DFT results

r²SCAN run on tetragonal Li₄PCl (I4₁/a, tetragonal) finished: magnetization M = 0.0 μ_B/atom